Calculated properties

## CoSi2 [Fm-3m], Pt on Si's site
r²SCAN results
Bader charge of Pt: -0.69 e
magnetic moment of Pt: 0.0 μB
relaxation volume: 5.5 Å³
shortest Pt-Co distance: 2.36 Å
shortest Pt-Si distance: 2.70 Å

## amorphous HfO2 between Pt(111) electrodes, Pt atom (bonded to 1 O at 2.03 Å and 9 Pt at 2.70 to 3.00 Å; in the electrode's outer plane) in a stack
r²SCAN results
remark: one small model of the interface; the stack has a lower, rebuilt form
Bader charge of Pt (ground state): 0.14 e

## TaC [Fm3̄m, #225], Pt dopant on a C site
r²SCAN results
Bader charge of Pt: -1.40 e
magnetic moment of Pt: 0.0 μB
relaxation volume: 15.4 Å³
shortest Pt-Ta distance: 2.48 Å
shortest Pt-C distance: 3.18 Å

## interstitial Pt in amorphous Pd₇₈Cu₆Si₁₆, initial guess: largest voids, structure relaxed, mean across sites
r²SCAN results
remark: a learned potential made the glass
Bader charge of Pt (at the easiest hop's saddle): -0.62 e
Bader volume of Pt (at the easiest hop's saddle): 18.3 Å³
magnetic moment of Pt (at the easiest hop's saddle): 0.0 μB
distance from Pt to its nearest atom (at the easiest hop's saddle): 2.36 Å

## AlTiN₂ [I4₁/amd, #141], Pt interstitial defect, atomically ordered alloy
r²SCAN results
Bader charge of Pt: -0.71 e
magnetic moment of Pt: 0.0 μB
relaxation volume: 29.0 Å³
shortest Pt-N distance: 1.95 Å
shortest Pt-Al distance: 2.19 Å
shortest Pt-Ti distance: 2.42 Å

## RuAl [Pm-3m], Pt migration by the vacancy mechanism, on Al's site, paired with a vacancy of Al
r²SCAN results
remark: a structure wasn't relaxed in its final electronic state
Bader charge of Pt (at the transition state): -1.89 e
magnetic moment of Pt (at the transition state): 0.0 μB
relaxation volume (at the transition state): 4.8 Å³
shortest Pt-Al distance (at the transition state): 2.56 Å
shortest Pt-Ru distance (at the transition state): 2.63 Å

## bare Pt(111), surface Pt atom (bonded to 9 Pt, and to Ru of the adsorbate; 0.1 Å above the adsorbate-free surface's top heavy atom) beside the adsorbed product of the step RuO4 → RuO3* + O*, coverage 0.94 per nm²
r²SCAN on r²SCAN+rVV10 geometries results
remark: the program warned about the relaxation's electronic state; the product may have lower forms
Bader charge of Pt (ground state): -0.11 e
Bader charge of Pt (with the core hole, counting its charge): -0.07 e

## one Pt atom on free-standing graphene with a divacancy whose 4 rim atoms are replaced by N and O in turn, where it lands
r²SCAN+rVV10 results
Bader charge of Pt: 0.41 e
shortest Pt-N distance: 2.05 Å